Computed values

We ran r²SCAN on a neutral In antisite on the Co site in InCoTiS3 (space group P21/m, monoclinic) (36-atom cell) and found that its average outward displacement of the defect's nearest neighbors is 0.187 Å and its largest displacement of a host atom is 0.270 Å.
When a neutral Y monovacancy in YAu5 (space group F-43m, cubic) (24-atom cell) is calculated with r²SCAN, the average outward displacement of the defect's nearest neighbors is -0.008 Å and the largest displacement of a host atom is 0.488 Å.
When a neutral H monovacancy (site 1 of 2) in ZnP2O4H4 (space group Pmma, orthorhombic) (44-atom cell) is calculated with r²SCAN+D3(BJ), the average outward displacement of the defect's nearest neighbors is 0.030 Å and the largest displacement of a host atom is 0.166 Å.
We ran r²SCAN on a neutral Sc monovacancy (next to 2 C, 2 N and 2 O) in Sc4CNO2 (space group I4/mmm, tetragonal) (40-atom cell) and found that its average outward displacement of the defect's nearest neighbors is 0.117 Å and its largest displacement of a host atom is 0.158 Å.
When a neutral W-on-As antisite (next to 3 Mo and 1 P) in WMo3P6As2 (space group Cm) (36-atom cell) is calculated with r²SCAN, the average outward displacement of the defect's nearest neighbors is 0.030 Å and the largest displacement of a host atom is 0.119 Å.
When a neutral Al antisite on the Ni site in Co2NiAgAl4 (space group Cmmm, orthorhombic) (32-atom cell) is calculated with r²SCAN (remark: doubtful: the result may have an error that comes from the set-up or the analysis), the average outward displacement of the defect's nearest neighbors is 0.026 Å.
When a neutral Sn vacancy (site 3 of 4) in Si5GeSn4 (space group Imm2) (30-atom cell) is calculated with r²SCAN, the average outward displacement of the defect's nearest neighbors is -0.209 Å and the largest displacement of a host atom is 0.322 Å.
We ran HSE on a neutral S vacancy (site 3 of 3) in Ba2HfS4 (space group P21/m) (28-atom cell) and found that its average outward displacement of the defect's nearest neighbors is 0.000 Å and its largest displacement of a host atom is 0.949 Å.
When a neutral Mg monovacancy (14-fold site) in Mg6Ag5Sn (space group C2/m, monoclinic) (24-atom cell) is calculated with r²SCAN (remark: doubtful: the result may have an error that comes from the set-up or the analysis), the average outward displacement of the defect's nearest neighbors is -0.103 Å.
When a neutral Sn monovacancy (4-fold site) in Ag6Sn5 (space group C2/m, monoclinic) (33-atom cell) is calculated with r²SCAN, the average outward displacement of the defect's nearest neighbors is 0.062 Å and the largest displacement of a host atom is 0.385 Å.
When a neutral Si monovacancy in LaAl2Si2 (space group P-3m1, trigonal) (45-atom cell) is calculated with r²SCAN, the average outward displacement of the defect's nearest neighbors is -0.138 Å and the largest displacement of a host atom is 0.210 Å.
We ran r²SCAN on a neutral Al antisite on the Rh site in Mg2RhAl3 (space group P63/mmc, hexagonal) (36-atom cell) and found that its average outward displacement of the defect's nearest neighbors is 0.097 Å and its largest displacement of a host atom is 0.103 Å.
We ran r²SCAN on a neutral S monovacancy in MgCdSTe (space group I212121, orthorhombic) (32-atom cell) and found that its average outward displacement of the defect's nearest neighbors is 0.495 Å and its largest displacement of a host atom is 1.789 Å.
When a neutral Sc vacancy (next to 6 Se) in ScSbSe2Te (space group P1) (30-atom cell) is calculated with r²SCAN+D3(BJ), the average outward displacement of the defect's nearest neighbors is 0.134 Å and the largest displacement of a host atom is 0.229 Å.
We ran r²SCAN on a neutral Zr monovacancy (site 1 of 4) in Zr8Ga4CN3 (space group P-3m1, trigonal) (48-atom cell) and found that its average outward displacement of the defect's nearest neighbors is 0.189 Å and its largest displacement of a host atom is 0.602 Å.
We ran r²SCAN on a neutral P vacancy (4-fold site) in Ca2Pt7ZnP3 (space group I-4m2) (26-atom cell) and found that its average outward displacement of the defect's nearest neighbors is -0.155 Å and its largest displacement of a host atom is 0.166 Å.
When a neutral Zn-on-S antisite in Zn4SSe2Te (space group I-4) (32-atom cell) is calculated with r²SCAN, the average outward displacement of the defect's nearest neighbors is 0.107 Å and the largest displacement of a host atom is 0.154 Å.
We ran r²SCAN on a neutral Ni vacancy (4-fold site) in Ca2Ni3CuGa4 (space group P-4m2) (30-atom cell) and found that its average outward displacement of the defect's nearest neighbors is -0.079 Å and its largest displacement of a host atom is 0.205 Å.
When a neutral Ge monovacancy in Dy4Ir7Ge6 (space group Im-3m, cubic) (34-atom cell) is calculated with GGA-PBEsol, the average outward displacement of the defect's nearest neighbors is 0.041 Å and the largest displacement of a host atom is 0.201 Å.
When a neutral Rh monovacancy in CaPdRhGe2 (space group I-4m2, tetragonal) (25-atom cell) is calculated with r²SCAN, the average outward displacement of the defect's nearest neighbors is -0.113 Å and the largest displacement of a host atom is 0.115 Å.
We ran HSE on a neutral Cl vacancy in Sr2HFCl2 (space group P-4m2) (24-atom cell) and found that its average outward displacement of the defect's nearest neighbors is -0.004 Å and its largest displacement of a host atom is 0.040 Å.
When a neutral Rh monovacancy in RhCo2Al3 (space group P4/mmm, tetragonal) (24-atom cell) is calculated with GGA-PBEsol, the average outward displacement of the defect's nearest neighbors is -0.048 Å and the largest displacement of a host atom is 0.049 Å.
When a neutral Pt antisite on the Sn site (next to 6 Pd and 3 Pt) in PdPtSn (space group P31m, trigonal) (27-atom cell) is calculated with r²SCAN, the average outward displacement of the defect's nearest neighbors is 0.065 Å and the largest displacement of a host atom is 0.603 Å.
We ran r²SCAN on a neutral Co antisite on the Al site (next to 4 Co and 4 Ta) in TiTaCo2Al4 (space group P4mm, tetragonal) (32-atom cell) and found that its average outward displacement of the defect's nearest neighbors is -0.073 Å and its largest displacement of a host atom is 0.093 Å.